When SrMg<sub>2</sub>Bi<sub>2</sub> (P-3m1) is calculated with mBJ, the calculated excess of the least direct gap over the band gap in mBJ is 0.00 eV.
We ran mBJ on IrSeBr (P21/m) and found that its calculated excess of the least direct gap over the band gap in mBJ is 0.07 eV.
We ran mBJ on Ba₂AuN (P6₃/mmc) and found that its calculated excess of the least direct gap over the band gap in mBJ is 0.09 eV.
We ran mBJ on Ag2PdBr2Cl4 (Pnnm) and found that its calculated excess of the least direct gap over the band gap in mBJ is 0.12 eV.
When LiAlS<sub>2</sub> (lithium aluminum disulfide) (P2<sub>1</sub>2<sub>1</sub>2<sub>1</sub>) is calculated with mBJ, the calculated excess of the least direct gap over the band gap in mBJ is 0.25 eV.
We ran mBJ on HfGeTe<sub>4</sub> (Cmc2<sub>1</sub>) and found that its calculated excess of the least direct gap over the band gap in mBJ is 0.05 eV.
When Cs<sub>2</sub>NaAs<sub>7</sub> (P2<sub>1</sub>) is calculated with mBJ, the calculated excess of the least direct gap over the band gap in mBJ is 0.00 eV.
We ran mBJ on KSi<sub>3</sub>AsS<sub>5</sub> (P1) and found that its calculated excess of the least direct gap over the band gap in mBJ is 0.04 eV.
We ran mBJ on AgCdGaSe3 (C2221) and found that its calculated excess of the least direct gap over the band gap in mBJ is 0.00 eV.
We ran mBJ on CsScCl3 (P63/mmc) and found that its calculated excess of the least direct gap over the band gap in mBJ is 0.00 eV.
When RbTl<sub>2</sub>Br<sub>3</sub> (P-3m1) is calculated with mBJ, the calculated excess of the least direct gap over the band gap in mBJ is 0.00 eV.
When Li<sub>2</sub>ThN<sub>2</sub> (P-3m1) is calculated with mBJ, the calculated excess of the least direct gap over the band gap in mBJ is 0.13 eV.
When KGa<sub>3</sub> (I-4m2) is calculated with mBJ, the calculated excess of the least direct gap over the band gap in mBJ is 0.12 eV.
We ran mBJ on CaMg<sub>2</sub>Bi<sub>2</sub> (P-3m1) and found that its calculated excess of the least direct gap over the band gap in mBJ is 0.05 eV.
When LiYSeS (P2<sub>1</sub>2<sub>1</sub>2<sub>1</sub>) is calculated with mBJ, the calculated excess of the least direct gap over the band gap in mBJ is 0.00 eV.
We ran mBJ on La3Au3Bi4 (I-43d) and found that its calculated excess of the least direct gap over the band gap in mBJ is 0.00 eV.